DFT results

Q: What does r²SCAN+rVV10 give for HgSnF8 (Cmmm)?
A: The crystallographic density D_x is 5.51 g/cm3, the formation energy with respect to competing phases is 36 meV atom⁻¹ and the atomisation energy per atom is 2.98 eV/atom.

Task: estimate the r²SCAN+rVV10 result for Pr₂BeSb₄ (P4̄m2, No. 115).
Answer: crystallographic density D_x 6.96 g/cm3, formation energy with respect to competing phases -16 meV atom⁻¹ and density of states at the Fermi level 0.31 per eV per atom

Q: What does r²SCAN+rVV10 give for KAs₂F₇ (Imm2, No. 44)?
A: The crystallographic density D_x is 3.44 g/cm3, the formation energy with respect to competing phases is 17 meV atom⁻¹ and the atomisation energy per atom is 3.81 eV/atom.

Task: estimate the r²SCAN+U result for Sr₂CoRuO₆ (C2/m, No. 12).
Answer: crystallographic density D_x 5.82 g/cm3 and formation energy with respect to competing phases 12 meV atom⁻¹

Task: estimate the r²SCAN+rVV10 result for Rb2AgCuF6 (P4/mbm).
Answer: crystallographic density D_x 5.00 g/cm3, formation energy with respect to competing phases 24 meV atom⁻¹, atomisation energy per atom 3.70 eV/atom and density of states at the Fermi level 0.23 per eV per atom

Task: estimate the r2SCAN meta-GGA result for B2 TiRh (Pm3̄m, No. 221).
Answer: crystallographic density D_x 8.48 g/cm3, atomisation energy per atom 5.83 eV/atom and density of states at the Fermi level 1.375 per eV per atom
Experiment gives TiRh (phase not stated) a density of 8.31 g/cm³.

Task: estimate the r2SCAN meta-GGA result for Ba₃NiFe₂O₉ (P6₃/mmc, No. 194).
Answer: crystallographic density D_x 6.42 g/cm3, formation energy with respect to competing phases 14 meV atom⁻¹ and atomisation energy per atom 5.19 eV/atom

Q: What does r²SCAN+D4 give for H₆Si₂O (P2₁, No. 4)?
A: The crystallographic density D_x is 1.19 g/cm3 and the formation energy with respect to competing phases is 57 meV atom⁻¹.

Q: What does r2SCAN meta-GGA give for Eu2O2(CO3) (Cmcm)?
A: The crystallographic density D_x is 6.38 g/cm3 and the atomisation energy per atom is 5.91 eV/atom.

Q: What does r2SCAN meta-GGA give for La3Sn2Si (C2/m)?
A: The crystallographic density D_x is 6.25 g/cm3, the formation energy with respect to competing phases is 25 meV atom⁻¹, the atomisation energy per atom is 4.69 eV/atom and the density of states at the Fermi level is 0.56 per eV per atom.

Q: What does DFT (PBE) give for La₂HfN₂S₂ (I4/mmm, No. 139)?
A: The crystallographic density D_x is 6.82 g/cm3, the formation energy with respect to competing phases is 12 meV atom⁻¹ and the atomisation energy per atom is 6.39 eV/atom.

Q: What does r²SCAN+rVV10 give for Hg2IBr3 (R-3)?
A: The crystallographic density D_x is 5.96 g/cm3, the formation energy with respect to competing phases is 53 meV atom⁻¹ and the atomisation energy per atom is 1.67 eV/atom.